With GGA-PBEsol, we obtain for the point defect Ga_Pd in PdBaCl4 (Pbcn) (site fraction 1/4) a substitution energy E_sub of -0.34 eV.

Calculations on the point defect S_i (q = 0) in ordered CdS0.25Se0.75 (Pm) (32-atom host supercell, chemical potentials taken from the elemental phases) with SevenNet-0 (machine-learned potential) yield a ΔEf of 1.11 eV.

Calculations on the Rh2BaSb(10-10) surface (R-3m) (6.5 Å thick layer) with HSE (remark: doubtful: it includes the strain energy of another functional's geometry) yield an E_surf of 1.25 J/m2.

Calculations on C substituting for N (site 3 of 3) in B3N2P (C222) (1 in 8) with HSE (remark: doubtful: it includes the strain energy of another functional's geometry) yield a substitution energy E_sub of 2.58 eV.

With HSE, we obtain for the Ag2Pd5La(100) surface (I4/mmm) (4.2 Å thick layer) a calculated bandgap energy of 0.00 eV.

With SOGGA, we obtain for the LaCa4Se5(110) surface (I4/mmm) (8.9 Å thick layer) a density of states within about 0.2 eV of the Fermi energy of 0.196 states/eV per atom.

Calculations on the point defect Bi_Si (next to 1 Rh, 1 Si and 7 Y) in RhY3Si3 (P-1) (site fraction 1/12) with r²SCAN yield a substitution energy E_sub of 0.61 eV.

Calculations on 4H-Ag (P63/mmc) with DFT-LDA yield a density of states within about 0.4 eV of the Fermi energy of 0.283 states/eV per atom.

With AM05, we obtain for a sheet of Bi2STeI2 (remark: doubtful) an electron affinity of 4.56 eV.

With GGA-PBEsol, we obtain for LuLaO3 (P63/mmc) a low-frequency dielectric constant of 18.5. In the lab, LuLaO3 (perovskite, Pnma) shows a static permittivity of 22 (single crystal).

Calculations on WNb2ZrS8 (Pmm2) with TASK yield a density of states within about 0.4 eV of the Fermi energy of 0.451 states/eV per atom.

With SevenNet-l3i5 (machine-learned potential), we obtain for the point defect V_Ge (q = 0) (site 2 of 2) in Y8Ge5S (I-4) (28-atom host supercell, chemical potentials taken from the elemental phases) a ΔEf of 2.53 eV.

Calculations on Bi4SnSiO10 (Cm) with TASK yield an effective mass of electrons of 0.74 m0.

Calculations on the point defect Al_Zn (site 1 of 2) in ordered Cd0.4Zn0.6O (Imm2) (site fraction 1/9) with DFT-LDA (remark: doubtful: it includes the strain energy of another functional's geometry) yield a substitution energy E_sub of -3.44 eV.

Calculations on the AlCuNiTi(110) surface (F-43m) (10.4 Å thick layer) with r²SCAN yield a mean nearest-neighbor separation of 2.492 Å, a separation of the film's two opposite outermost atomic planes of 8.430 Å and a closest atom–atom distance of 2.407 Å.

With r2SCAN+SOC, we obtain for the point defect B_i (q = 0) in Zr5CN4 (Immm) (30-atom host supercell, chemical potentials taken from the elemental phases) (remark: doubtful: it includes the strain energy of another functional's geometry) a ΔEf of 4.09 eV.

Calculations on Y2N (R-3m) with r²SCAN yield a calculated bandgap energy of 0.00 eV.

Calculations on the FeMn5(010) surface (Cmmm) (10.6 Å thick layer) with PBEsol+DMFT yield a largest persistent d-electron local moment in the paramagnet of 2.657 μ_B and a largest equal-time local magnetic moment of any d shell of 3.106 μ_B.

Calculations on the VCsS2(001) surface (C2/c) (10.3 Å thick layer) with GGA-PBEsol yield an IP of 3.90 eV.

With GGA-PBEsol, we obtain for the AlAgMg6(100) surface (I4/mmm) (8.9 Å thick layer) an E_surf of 0.80 J/m2.

With GGA-PBEsol, we obtain for the point defect Cd_Ga (next to 1 Ga and 3 Te) in a sheet of ordered GaTe0.5S0.5 (site fraction 1/18) a substitution energy E_sub of 0.71 eV.

With SOGGA, we obtain for the ordered TaW4.5Mo0.5(10-10) surface (P-3m1) (11.6 Å thick layer) (remark: doubtful: it includes the strain energy of another functional's geometry) an E_surf of 3.96 J/m2.

Calculations on the (100) surface of LaAgSb2 (P4/nmm) (4.4 Å film) with GGA-PBEsol yield a vacuum work function of 4.29 eV.

With GGA-PBEsol, we obtain for the Bi2CuCs5(11-20) surface (R-3m) (9.7 Å thick layer) an E_surf of 0.26 J/m2.